Simulation summary

compound	case	method	remark	result
GeH4 adsorbate on the clean (110) face of rutile-structured TiO2	adsorbed as the whole molecule, 0.87 per square nanometre	ωB97M-V//r2SCAN+rVV10	not checked against measurements; depends on the slab's thickness; at best metastable, as a reacted form is lower in r2SCAN+rVV10	binding energy to the surface (negative if bound) -0.51 eV
RuCp2 adsorbed on bare amorphous HfO2	coverage 0.84 per nm², intact	r2SCAN+rVV10	not checked against measurements; one small patch, and a learned potential made the glass	binding energy to the surface (negative if bound) -1.18 eV
OH/InP(100)-(2×2), P dimers with one H apiece	adsorbed as the whole molecule, 0.72 per square nanometre	RPBE-D3//r2SCAN+rVV10	not checked against measurements; a bond of the surface opens	binding energy to the surface (negative if bound) -2.33 eV
I(ads) on Ru(0001) carrying 1.3 preadsorbed ethylbenzene molecules per square nanometre	1.59 nm² cell, PhEt: ethylbenzene	optB88-vdW//rev-vdW-DF2	the same calculation in rev-vdW-DF2 missed its lab check on clean surfaces	ΔE_ads (negative for stable adsorption) -3.47 eV
HCOOH on Ir(211) with 1.6 preadsorbed MeCp ligands per nm²	slab cell with a surface area of 1.82 nm²	rev-vdW-DF2	this method missed its lab check on clean surfaces	ΔE_ads (negative for stable adsorption) -1.08 eV
Al(CH2CHCH2)Cl2 on Al-terminated NiAl(100)	-	r2SCAN+rVV10//rev-vdW-DF2	the same calculation in rev-vdW-DF2 missed its lab check	ΔE_ads (negative for stable adsorption) -3.60 eV; reaction energy to form it from solid aluminum and gaseous CH4, HCl and H2 -2.05 eV
adsorbed SiH4 on the Ni-terminated δ-phase Ni2Si(100) slab (lattice parameters b < a < c) with a preadsorbed Si coverage of 13.4 nm⁻²	slab cell with a surface area of 1.05 nm²	optB88-vdW//rev-vdW-DF2	the same calculation in rev-vdW-DF2 missed its lab check on clean surfaces	ΔE_ads (negative for stable adsorption) -0.34 eV
AlH3(N(CH3)3) adsorption complex on Al/Rh-terminated RhAl(110) with 3.0 PF3/nm² pre-adsorbed	slab cell with a surface area of 1.01 nm²	r2SCAN+rVV10//rev-vdW-DF2	the same calculation in rev-vdW-DF2 missed its lab check on clean surfaces	ΔE_ads (negative for stable adsorption) -3.48 eV